First-principles data

crystal  method  result
Mg4Ta2O9 (0001) on an AlSb (111)B substrate  r²SCAN+rVV10 with HSE06 band edges  ΔEv (Mg4Ta2O9 relative to AlSb) -4.35 eV; ΔEc (Mg4Ta2O9 relative to AlSb) -0.0209 eV
Ia-3 In2O3(110) on Ia-3 Sc2O3(110)  r²SCAN+rVV10 with HSE06 band edges  ΔEv (In2O3 relative to Sc2O3) 0.183 eV; ΔEc (In2O3 relative to Sc2O3) -2.90 eV
Cmcm AgCuS(010) on Pnma CaSnO3(010)  r²SCAN+rVV10 with HSE06 band edges  ΔEv (AgCuS relative to CaSnO3) 2.52 eV; ΔEc (AgCuS relative to CaSnO3) -0.556 eV
Rb2HgO2 (101) on a SnO2 (100) substrate, coincidence cell 3  r²SCAN+rVV10 with HSE06 band edges  ΔEv (Rb2HgO2 relative to SnO2) 2.49 eV; ΔEc (Rb2HgO2 relative to SnO2) 3.03 eV
NaF (100) on a Ca4Bi2O (001) substrate  r²SCAN+rVV10 with HSE06 band edges  ΔEv (NaF relative to Ca4Bi2O) -6.32 eV; ΔEc (NaF relative to Ca4Bi2O) 1.60 eV
BaNiO3 (10-10) on a Ba3P2O8 (0001) substrate  r²SCAN+rVV10 with HSE06 band edges  ΔEv (BaNiO3 relative to Ba3P2O8) 0.134 eV; ΔEc (BaNiO3 relative to Ba3P2O8) -3.73 eV
CsICl2 (11-20) on a CuInS2 (101) substrate, coincidence cell 2  r²SCAN+rVV10 with HSE06 band edges  ΔEv (CsICl2 relative to CuInS2) -1.83 eV; ΔEc (CsICl2 relative to CuInS2) 0.186 eV
VS4 (11-1) on a BeO (10-10) substrate  r²SCAN+rVV10 with HSE06 band edges  ΔEv (VS4 relative to BeO) 2.79 eV; ΔEc (VS4 relative to BeO) -5.24 eV
SnO2 (110) on a Si (110) substrate  r²SCAN+rVV10 with HSE06 band edges  ΔEv (SnO2 relative to Si) -2.92 eV; ΔEc (SnO2 relative to Si) -1.18 eV
YNiBi (110) on a CdTe (110) substrate  r²SCAN+rVV10 with HSE06 band edges  ΔEv (YNiBi relative to CdTe) 1.41 eV; ΔEc (YNiBi relative to CdTe) 0.342 eV
I4/mmm BaO2(001) on P4/nmm PbBrF(001)  r²SCAN+rVV10 with HSE06 band edges  ΔEv (BaO2 relative to PbBrF) 1.98 eV; ΔEc (BaO2 relative to PbBrF) 2.58 eV
ZnSb (100) on a tetragonal HfO2 (001) substrate  r²SCAN+rVV10 with HSE06 band edges  ΔEv (ZnSb relative to HfO2) 4.11 eV; ΔEc (ZnSb relative to HfO2) -1.53 eV